Calculated properties

Crystal; Symmetry; System; Method; Remark; Net p spin on the atom (in its PAW sphere) [electrons]
monoclinic HfO2; -; In_Hf–N_O complex, charge +3, spin 1/2, on the O site with 3 Hf at a mean 2.08 Å, about C1 symmetry, nucleus: O with 1 N at 1.37 Å and 3 Hf at 2.24 to 2.38 Å, 1.37 Å from the atom with the most spin; HSE06; -; 0.079
wurtzite GaN; P63mc; Ca on Ga's site next to Fe on Ga's site, charge -1, spin 5/2, about Cs symmetry, nucleus: N with 1 Fe at 1.89 Å, 2 Ga at 1.89 to 1.90 Å and 1 Ca at 2.23 Å, 1.89 Å from the atom with the most spin; HSE06; -; 0.153
wurtzite AlN; -; Ti_Al–Y_Al complex, charge 0, spin 1/2, about Cs symmetry, nucleus: N with 2 Al at 1.84 Å, 1 Ti at 2.01 Å and 1 Y at 2.16 Å, 2.01 Å from the atom with the most spin; HSE06; -; 0.007
monoclinic ZrO2; -; C_O–Ga_Zr complex, charge 0, spin 1/2, on the O site with 3 Zr at a mean 2.09 Å, about C1 symmetry, nucleus: O with 3 Zr at 2.03 to 2.18 Å, 2.98 Å from the atom with the most spin; HSE06; this charge is never the stable one; 0.011
α-Al2O3; -; point defect Ca_Al, charge +2, spin 3/2, about C3 symmetry, nucleus: O with 3 Al at 1.87 to 1.95 Å, 1 O at 2.14 Å and 1 Ca at 2.16 Å, 2.14 Å from the atom with the most spin, mean of 3 alike; HSE06; the ground state is unsure; 0.382
β-Si3N4; -; B_Si–Ti_Si complex, charge 0, spin 1/2, about Cs symmetry, nucleus: N with 3 Si at 1.74 to 1.75 Å, 2.82 Å from the atom with the most spin, mean of 2 alike; HSE06; -; 0.060
β-Ga2O3; C2/m, no. 12; point defect S_O, charge +3, spin 1/2, on the O site with 3 Ga at a mean 1.91 Å, about C1 symmetry, nucleus: O with 3 Ga at 1.85 to 1.97 Å, 2.82 Å from the atom with the most spin; HSE06; this charge is never the stable one; 0.048
HfZrO4; Pc, no. 7; C_O–Ti_Hf complex, polar orthorhombic phase, Hf and Zr in alternate (001) planes, charge +1, spin 1/2, on the O site with 2 Hf and 1 Zr at a mean 2.11 Å, about C1 symmetry, nucleus: O with 1 Ti at 1.96 Å, 2 Zr at 2.14 to 2.28 Å and 1 Hf at 2.26 Å, 2.65 Å from the atom with the most spin; HSE06; this charge is never the stable one; 0.018